Computed values

TaTi₃Si₄ (Pmmm), magnesium-for-titanium substitution (site 1 of 3), on 1 of 12 sublattice sites by DFT (PBE) -> energy of substitution 1.67 eV
potarite (PdHg) (P4/mmm), Ga substituting for Hg, 1 in 16 by DFT (PBEsol) -> energy of substitution -0.58 eV
GeSi₂N₄ (R3m), carbon-for-nitrogen substitution (site 4 of 4), on 1 of 16 sublattice sites by MACE-MPA-0 (machine-learned potential) -> energy of substitution 2.71 eV
YTaO₄ (P2₁), nitrogen-for-oxygen substitution (site 2 of 4), on 1 of 16 sublattice sites by r2SCAN+D3(BJ)-ATM (remark: doubtful: it includes the strain energy of another functional's geometry) -> energy of substitution 5.17 eV
In₄GaAs₅ (Cm), mercury-for-indium substitution (site 4 of 4), on 1 of 12 sublattice sites by r2SCAN meta-GGA (remark: doubtful) -> energy of substitution 1.52 eV
GeSi₅N₈ (R3̄m), antimony-for-silicon substitution (4-fold site), on 1 of 20 sublattice sites by SevenNet-0 (machine-learned potential) -> energy of substitution 3.95 eV
MgZn₂O₃ (Pmm2), lanthanum-for-magnesium substitution, on 1 of 8 sublattice sites by SevenNet-0 (machine-learned potential) -> energy of substitution -0.32 eV
fluorite CaF₂, oxygen-for-fluorine substitution, on 1 of 16 sublattice sites by DFT-LDA (remark: doubtful: it includes the strain energy of another functional's geometry) -> energy of substitution 4.59 eV